Computed values

1. BaCaCuAg [Amm2]: HSE06 theoretical VBM–CBM gap 0.0 eV
2. LiAlS₂O₈ [C2/m]: r2SCAN+D3(BJ) theoretical VBM–CBM gap 6.7 eV
3. Mo₂TiSi₃ [Amm2], -0.75% uniaxial strain parallel to [010]: rev-vdW-DF2 theoretical VBM–CBM gap 0.0 eV
4. ordered CdS₀.₂₅Se₀.₇₅ [P3m1]: HISS+SOC theoretical VBM–CBM gap 1.9 eV
5. ZnSc₂In [Cmcm]: HSE06 theoretical VBM–CBM gap 0.0 eV
6. KInW₂O₈ [P3̄m1], fixed RbInW₂O₈ cell: r2SCAN theoretical VBM–CBM gap 5.2 eV
7. InGa₅Sb₆ [R3]: GW (G0W0@r2SCAN) theoretical VBM–CBM gap 0.6 eV
8. InAl2N3 [Imm2]: HSE06 theoretical VBM–CBM gap 2.9 eV